Calculated properties

Q: What does r2SCAN meta-GGA give for a dilute Sb solute in cubic dititanium carbide (remark: it replaces Ti; with a chemical potential of 0.0 eV for the replaced atom)?
A: The solution energy E$_{sol}$ (elemental solute reference) is 3.18 eV.

Task: estimate the r2SCAN+rVV10 result for a dilute Ni solute in rhombohedral bismuth in R-3m, #166 (remark: it replaces Bi).
Answer: solution energy E$_{sol}$ (elemental solute reference) 1.77 eV, ΔH$_{soln}$ (at solute saturation) 1.77 eV and solute relaxation volume -33.6 Å³ per solute atom

Task: estimate the r2SCAN meta-GGA result for a dilute Zn solute in AlB2-type yttrium diboride (remark: it replaces B; with a chemical potential of -0.94 eV for the replaced atom).
Answer: solution energy E$_{sol}$ (elemental solute reference) 0.98 eV

Task: estimate the r2SCAN meta-GGA result for a dilute La solute in Ir$_3$Si$_4$ in Pnma, #62 (remark: it replaces Si; with a chemical potential of -0.45 eV for the replaced atom).
Answer: solution energy E$_{sol}$ (elemental solute reference) 1.76 eV

Q: What does r2SCAN meta-GGA give for a dilute Al solute in Mn$_5$SiB$_2$ in I4/mcm, #140 (remark: it replaces Si; with a chemical potential of -1.13 eV for the replaced atom)?
A: The solution energy E$_{sol}$ (elemental solute reference) is 0.10 eV.

Task: estimate the r2SCAN+rVV10 result for dilute-limit Co incorporation in stannite Cu2HgSnTe4 (remark: it replaces Hg; with a chemical potential of -0.25 eV for the replaced atom).
Answer: solution energy E$_{sol}$ (elemental solute reference) 0.20 eV

Q: What does r2SCAN meta-GGA give for a dilute Co solute in δ-tantalum nitride in Fm-3m, #225 (remark: it replaces Ta; with a chemical potential of -0.6 eV for the replaced atom)?
A: The solution energy E$_{sol}$ (elemental solute reference) is 0.19 eV.

Q: What does r2SCAN meta-GGA give for a dilute Al solute in hexagonal Fe$_3$Sn (remark: it replaces Sn; with a chemical potential of 0.0 eV for the replaced atom)?
A: The solution energy E$_{sol}$ (elemental solute reference) is -0.62 eV.